Simulation summary

Formula & Space group & System & Theory & Remark & Result \\
\hline
ZrWN2 & P-6 & Ti substituting for Zr (6-fold site), 16.7% Ti & GGA-PBE & - & DOS near E$_{F}$ (about ±0.4 eV) 0.165 states/eV per atom \\
BiSbS$_{3}$ & Cm & - & PBE+D3(BJ) & - & calculated band gap 0.39 eV \\
BiSbTa$_{2}$Se$_{8}$ & - & 2D form & GGA-PBEsol & - & E$_{f}$ -0.38 eV per atom \\
Y$_{2}$HfB$_{6}$ & R$\bar{3}$m & - & r²SCAN & - & compression modulus 194 GPa \\
MoSSe & P$\bar{6}$m2 & - & PBE+D3(BJ) & - & unit-cell parameter a 3.211 Å; lattice constant c 12.41 Å \\
TiSiC2 & P63mc & neutral Si-on-C antisite (next to 3 Si and 1 Ti), 32-atom cell, from the pure elements & AM05 & doubtful: it includes the strain energy of another functional's geometry & E$_{f}$ 1.83 eV \\
ε-InSe & P-6m2 & sheet, 2 layers & PBE+D3(BJ) & - & cleaving energy 0.30 J/m2 \\
Al$_{13}$Ge$_{2}$P$_{12}$As$_{3}$ & P1 & far configuration & GGA-PBE & - & closest separation of the Ge atom pair 6.703 Å \\
LaIr3B2 & P6/mmm & - & r²SCAN & - & DOS near E$_{F}$ (about ±0.4 eV) 0.352 states/eV per atom \\
Ti$_{6}$BGaSi & P$\bar{6}$ & - & GGA-PBE & doubtful & DOS near E$_{F}$ (about ±0.4 eV) 0.916 states/eV per atom \\
SnSi4C5 & Cm & neutral Si interstitial, 30-atom cell & DFT-LDA & - & displacement d$_{max}$ of the most displaced host atom 1.097 Å \\
Ru$_{2}$GaBi & P2$_{1}$ & - & PET-OMat-S (machine-learned potential) & - & VRH shear modulus G 40.52 GPa; VRH Young's modulus 110.7 GPa; VRH Poisson's ratio 0.365; polycrystalline longitudinal sound velocity 4.043 km s⁻¹; transverse wave speed c$_{T}$ in a polycrystalline solid 1.862 km s⁻¹; Debye temperature (elastic) 242.5 K \\
InGaSe$_{2}$ & R3m & 2D form, 4L & PBE+D3 & doubtful & valence band maximum below the vacuum level 5.59 eV \\
YLuF$_{6}$ & P2/m & neutral Y-site vacancy (V$_{Y}$), relative to the pure elements, supercell of 32 atoms & SevenNet-l3i5 (machine-learned potential) & - & E$_{f}$ 18.22 eV \\
VTaC$_{2}$ & R$\bar{3}$m & (10$\bar{1}$0) face, 4.4-Å-thick slab & rev-vdW-DF2 & - & workfunction 4.33 eV \\
MnGaSn & P4/nmm & (100) surface, 10.1 Å film & DFT-LDA & - & magnetization M 0.76 μB/atom \\
Hf$_{3}$W$_{3}$C$_{5}$ & Cm & substitutional B impurity at the C site (B$_{C}$) (site 3 of 3), 20% B doping & GGA-PBEsol & - & unit-cell parameter a 5.484 Å; cell length b 9.411 Å; lattice constant c 5.518 Å; mean dopant-site bond length (CN = 6) 2.246 Å; relative variation of the volume per atom 1.972 % \\
CrB-type niobium monoboride & Cmcm & (001) face, 4.7-Å-thick slab & r²SCAN & - & DOS near E$_{F}$ (about ±0.2 eV) 0.348 states/eV per atom \\
Ti$_{5}$C$_{2}$N$_{3}$ & C2/m & neutral N-site vacancy (V$_{N}$) (site 2 of 2), relative to the pure elements, supercell of 30 atoms & PET-OMat-S (machine-learned potential) & - & E$_{f}$ 2.67 eV \\
InGa$_{2}$P$_{3}$ & Cm & substitutional As impurity at the P site (As$_{P}$) (next to 3 Ga and 1 In), in-plane biaxial strain of -3.6%, (11$\bar{2}$0) orientation (pseudocubic {110}), 1-in-12 substitution & GGA-PBEsol & doubtful: it includes the strain energy of another functional's geometry & substitutional energy 0.25 eV \\
tungsten(IV) telluride & - & 2D form, in-plane strain ε$_{xx}$ = ε$_{yy}$ = -0.75% & MS2 & - & CBM depth below vacuum 3.64 eV \\
WMoS2Se2 & P3m1 & neutral S vacancy (site 4 of 4), 36-atom cell, from the pure elements & PET-OMat-S+D3(BJ) (machine-learned potential) & - & E$_{f}$ 3.81 eV \\
CdZn$_{2}$O$_{3}$ & Cm & - & SevenNet-l3i5 (machine-learned potential) & - & E$_{f}$ -1.26 eV per atom \\
In4GaAlN6 & Cm & (010) surface, 15.3 Å film & r²SCAN & - & mean nearest-neighbor separation 1.987 Å; extent of the slab's atomic coordinates along the surface normal 13.61 Å; minimum nearest-neighbour distance 1.869 Å \\